First-principles data

crystal	space group	system	functional	remark	result
4H-SiC	P6_3mc	Vac(C)–B(Si) pair, 4H polytype, charge 0, spin 1/2, on the hexagonal site of C and the quasi-cubic site of Si, about Cs symmetry, nucleus: Si with 3 C at 1.88 to 1.93 Å, 3.11 Å from the atom with the most spin, mean of 2 alike	PBEsol on HSE06 geometries	-	atomic spin population (Voronoi partitioning) 0.091 electrons
β-Si3N4	-	As(N) center, charge -1, spin 1/2, on the N site with 3 Si at a mean 1.74 Å, about C1 symmetry, nucleus: Si with 4 N at 1.71 to 1.74 Å, 3.2 Å from the atom with the most spin	hybrid DFT (HSE06)	this charge is never the stable one	atomic spin population (Voronoi partitioning) 0.034 electrons; s-orbital spin population in the atom's PAW sphere 0.012 electrons; p-projected spin magnetization within the atom's PAW sphere 0.019 electrons; d-projected spin magnetization within the atom's PAW sphere 0.002 electrons
diamond cubic Si	Fd-3m	C(i) center, charge -1, spin 1/2, about Cs symmetry, nucleus: Si with 1 C at 1.80 Å and 3 Si at 2.33 to 2.44 Å, 3.02 Å from the atom with the most spin	hybrid DFT (HSE06)	-	atomic spin population (Voronoi partitioning) 0.016 electrons; s-orbital spin population in the atom's PAW sphere 0.007 electrons; p-projected spin magnetization within the atom's PAW sphere 0.004 electrons; d-projected spin magnetization within the atom's PAW sphere 0.001 electrons
baddeleyite-type HfO2	-	C(i) center, charge +1, spin 1/2, about C1 symmetry, nucleus: Hf with 7 O at 2.04 to 2.32 Å, 3.35 Å from the atom with the most spin	hybrid DFT (HSE06)	-	atomic spin population (Voronoi partitioning) 0.010 electrons; p-projected spin magnetization within the atom's PAW sphere 0.001 electrons; d-projected spin magnetization within the atom's PAW sphere 0.008 electrons